Calculated properties

PBEsol predicts that BaCaCdPAs in Cmc21 has an atomic volume of 26.7 Å³ per atom.
PBEsol predicts that orthorhombic ScHfNi in Pnma, #62 has an atomic volume of 18.0 Å³ per atom.
PET-OMat-S (machine-learned potential) gives tetragonal VCr7 in I4/mmm, #139 an atomic volume of 11.7 Å³ per atom.
r2SCAN gives orthorhombic DyMoB4 in Pbam, #55 an atomic volume of 10.5 Å³ per atom.